DFT results

We ran r²SCAN on the Ni-O pair (Ni on Ru's site and interstitial O) in Ru (P63/mmc) (96-site supercell, 2.83 Å apart, sharing 3 host neighbours, O beside 4 Ru) and found that its minimum O-Ru distance is 1.87 Å.